First-principles data

Formula & Space group & Functional & Interband ε2 (3 eV) & Interband ε2 (5 eV) \\
\hline
Mg8ZnGa2 & C2/m & r2SCAN meta-GGA & 8.5 & 1.4 \\